Crystal, Case, Theory, Remark, Result
Si(111):H (1 H per top Si), "etch step (*Si)3Si• + CH3F(g) → (*Si)3SiF + CH3(g) (the dangling bond taking F from CH3F), 1.15 nm² slab model", r2SCAN+rVV10, -, "ΔE_ZPE, adsorbed reactant to TS -0.09 eV; ZPE correction to the transition-state energy relative to the separated reactants -0.07 eV; zero-point contribution to the adsorption energy of the reactant 0.02 eV; zero-point vibrational energy (ZPVE) correction to the reaction energy, with reactants and products at infinite separation -0.18 eV"
"a-SiO2 surface, OH coverage 4.1 nm⁻²", "reaction O-H* + (O)2GaMe* → (O)3Ga* + CH4 (later ligand exchange; following O-H* + GaMe3 → O-GaMe2* + CH4 and then O-H* + O-GaMe2* → (O)2GaMe* + CH4; the grafted Ga is bonded to two O of the surface), lateral cell area of 1.45 nm²", r2SCAN+rVV10, one patch of a glass that a learned potential made, zero-point correction to the activation barrier -0.12 eV